DFT results

Q: What does DD-RSH-CAM give for a Cl atom occupying a Si lattice site (Cl_Si) in B20 RuSi?
A: The distance from the Cl atom to its nearest neighbour, Ru (charge +1) is 2.26 Å, the displacement of the Cl atom from the lattice site (charge +1) is 0.21 Å, the distance from the Cl atom to its nearest neighbour, Ru (charge 0) is 2.25 Å and the displacement of the Cl atom from the lattice site (charge 0) is 0.24 Å.